DFT results

At the HSE06 hybrid DFT level, SrCaMgP2 (010) (Cmc2_1, orthorhombic) (8.2 Å slab) shows a surface energy σ of 0.89 J/m^2.
According to r²SCAN+D3(BJ), a nanosheet of Hf2ZrTaS8 (C2/m, monoclinic) (1 monolayer) has an average nearest-neighbor distance of 2.501 Å, a vertical height h between the lowest and highest atoms of 2.952 Å, a lattice parameter along the a axis of 7.147 Å and a unit cell dimension b of 12.38 Å.
At the vdW-DF-cx level, the point defect In_Ir in L12 VIr3 (1 of 24 replaced) (remark: doubtful: it includes the strain energy of another functional's geometry) shows a substitutional energy of 1.58 eV.
According to DFT-LDA, the neutral point defect H_i in MnCr2GeS6 (R3, rhombohedral) (30-atom supercell) (remark: doubtful: the moment doesn't fit the electron count, so bands are partly filled on this k-mesh) has a total spin magnetic moment of the cell of 28.75 Bohr magnetons and a largest single-site spin moment (m_max) of 3.875 Bohr magnetons.
According to HSE06 hybrid DFT, CoIn6Bi2 (10-10) (P-62m, hexagonal) (13.8 Å slab) has a density of states within about 0.2 eV of the Fermi energy of 0.388 states/eV per atom.
According to r²SCAN0, Ca4H3F5 (P-43m) has a computed bandgap of 7.38 eV.
At the DFT (PBEsol) level, the neutral point defect Au_Hf in HfAuZn4 (P6/mmm, hexagonal) (36-atom supercell) shows a density of states within about 0.4 eV of the Fermi energy of 0.345 states/eV per atom.
At the HSE06 hybrid DFT level, CaSc4Zn5 (101) (P4/mmm, tetragonal) (6.6 Å slab) (remark: doubtful: it includes the strain energy of another functional's geometry) shows a surface energy σ of 1.41 J/m^2.
According to HSE06 hybrid DFT, the point defect Ag_Mg in MgSO4 (Pmn2_1, orthorhombic) (1 of 4 replaced) has a total spin magnetic moment of the cell of 1 Bohr magnetons and a largest single-site spin moment (m_max) of 0.566 Bohr magnetons.
At the HSE06 hybrid DFT level, Sc4Ni5Zn (110) (P4/mmm, tetragonal) (6.6 Å slab) shows a density of states within about 0.2 eV of the Fermi energy of 0.503 states/eV per atom.
At the r2SCAN meta-GGA level, RbNaMgO2 (001) (C2/c, monoclinic) (4.6 Å slab) shows a surface energy σ of 0.75 J/m^2.
At the HSE06 hybrid DFT level, Fe3B4 (010) (Immm, orthorhombic) (4.4 Å slab) (remark: doubtful: it includes the strain energy of another functional's geometry) shows a surface energy σ of 2.61 J/m^2.
At the DFT (PBEsol) level, the point defect Sb_Si (next to 6 Ni, 1 Ru and 6 Si) in RuNi3Si4 (R3, rhombohedral) (1 of 16 replaced) shows a substitutional energy of 2.30 eV.
At the PBEsol+DMFT level, MnPd4Al5 (110) (P4/mmm, tetragonal) (6.4 Å slab) shows a maximum dynamically screened moment of a d shell in the paramagnetic state of 3.462 Bohr magnetons and a largest instantaneous d-shell moment m_inst of 3.601 Bohr magnetons.
According to LAK, Sc4Sb2PS (Cmmm, orthorhombic) (remark: doubtful: it includes the strain energy of another functional's geometry) has an excess enthalpy over a mechanical mixture of Cmmm Sc4Sb3S and Cmmm Sc4P3S of 95.73 meV atom⁻¹.
At the WC level, the point defect H_N in hexagonal Co3N (1 of 6 replaced) shows a density of states within about 0.4 eV of the Fermi energy of 1.196 states/eV per atom, a spin polarization near the Fermi level of -47.08 %, a total spin magnetic moment of the cell of 17.73 Bohr magnetons and a largest single-site spin moment (m_max) of 1.347 Bohr magnetons.